Simulation summary

Within r2SCAN+rVV10, C₁₂H₁₄CuF₃O₂ [No. 2] is found to have an O 2p PDOS per atom integrated over occupied states of 4.7, an oxygen 2p band centre (filled states only, valence band top at zero) of -4.42 eV, a F 2p PDOS per atom integrated over occupied states of 5.1 and a fluorine 2p band centre (filled states only, valence band top at zero) of -6.69 eV. RbMn₄O₈ [No. 12] was studied in DFT-HSE06, where its max abs(m) in Mn atomic spheres equals 2.99 μ_B.